Calculated properties

Si diffusion along the Σ13 (510)[001] STGB in bcc Mo / RPBE (remark: the same calculation in r2SCAN missed its lab check; may depend on the cell's width) / migration energy of the Si interstitial or interstitialcy along [1-50]: 3.98 eV